Calculated properties

With r²SCAN, we obtain for a neutral Pt-on-Zn antisite (next to 8 La) in La6PtZn5 (space group C2/m) (36-atom cell) an average nearest-neighbor outward relaxation at the defect site of -0.079 Å and a largest atomic shift in the host crystal of 0.195 Å. With r²SCAN, we obtain for a (010) film of Ag2SnSe3 (about 13 Å thick ({110} on the underlying cubic axes)) a vacuum work function of 5.06 eV.